1. InGaZnO₄ (amorphous), O atom (bonded to 2 Ga and 1 Zn; to 1 In, 2 Ga and 1 Zn without the defect; 3.83 Å from the defect) at interstitial H (charge -1; as a hydroxyl; nearest metals Ga at 2.4 Å, Ga at 2.5 Å, Zn at 2.8 Å, Ga at 2.9 Å and Ga at 3.1 Å): r2SCAN (remark: such values missed their lab check; a learned potential made the glass; metals trap two of the electrons, and in HSE06 such forms are almost never as stable as charge +1) quadrupole coupling C_Q of ¹⁷O 5.10 MHz, field-gradient asymmetry η 0.41